DFT results

GaAl2B2N5 (No. 160), ordered, space group R3m, 12% unlike pairs by GGA-PBEsol → energy difference ΔE with respect to the R3m arrangement having 25% dissimilar-atom pairs -4.913 meV per atom
GaAlP2 (No. 160), ordered, space group R3m, 50% unlike pairs by GGA-PBE → energy difference ΔE with respect to the R3m arrangement having 25% dissimilar-atom pairs 1.080 meV per atom
CuPt-ordered Ga2PAs, ordered, space group R3m, 50% unlike pairs by GFN1-xTB (tight binding) → energy difference ΔE with respect to the R3m arrangement having 25% dissimilar-atom pairs -5.951 meV per atom